Calculated properties

With ωB97M-V//ωB97X-D3(BJ), we obtain for the abstraction reaction MoO2F2 + SiH3 → MoO2F + SiH3F in the gas phase (remark: this method missed its lab check on activation energies; a far lower saddle may exist) an activation enthalpy at 298 K (from separated reactants, doublet path) of -14.1 kJ/mol.